Computed values

low-density non-crystalline InGaZnO4 (mass density 5.53 g/cm³), O atom (bonded to 1 In, 1 Ga and 1 Zn; 2.87 Å from the defect) at an O vacancy holding one H (charge -1; as H on metal; the missing O was bonded to 2 In and 1 Ga; nearest metals In at 1.9 Å, Ga at 1.9 Å, In at 2.1 Å, Zn at 3.9 Å and Zn at 3.9 Å); r2SCAN meta-GGA (remark: such values missed their lab check; a learned potential made the glass; metals trap two of the electrons, and in HSE06 such forms are almost never as stable as charge +1); quadrupole coupling C_Q of ¹⁷O: 5.25 MHz; field-gradient asymmetry η: 0.54